Formula, Space group, Method, Result
C₁₆H₃₆Ag₂N₄O₅, "C2, monoclinic", HSE06, theoretical band gap 5.38 eV
CsCl-type GdCu, -, r2SCAN, Im ε_inter at ħω = 0.5 eV 23; Im ε_inter at ħω = 0.75 eV 34; Im ε_inter at ħω = 1 eV 44; Im ε_inter at ħω = 1.25 eV 25; Im ε_inter at ħω = 1.5 eV 15; Im ε_inter at ħω = 2 eV 7.9
La₃Cu₄Zn₄, "Immm, orthorhombic", r2SCAN, electric field gradient V_zz at Zn -2.92 ×10²¹ V/m²; EFG asymmetry parameter η at the Zn site 0.59; magnitude of C_Q(Zn) 8.61 MHz; highest Zn NQR frequency 2.44 MHz
Ba₃WO₆, "Fm-3m, cubic", r2SCAN, E_form -2.83 eV per atom
Y2CoNiAl4, Amm2, r2SCAN, ⟨V_Bader⟩(Y) 16.1 Å3; ⟨V_Bader⟩(Co) 28.0 Å3; ⟨V_Bader⟩(Ni) 26.9 Å3; ⟨V_Bader⟩(Al) 13.7 Å3
Sr₂MnTaO₆, "I4/mmm, tetragonal", r2SCAN+U, maximum sphere-projected spin moment 3.29 μB
PbCrO(BO₃), "Pnma, orthorhombic", HSE06, largest unsigned sphere-projected magnetic moment among chromium sites 2.42 μB
PdGeS₃, "Cmc2₁, orthorhombic", r2SCAN+rVV10, E_form -0.35 eV per atom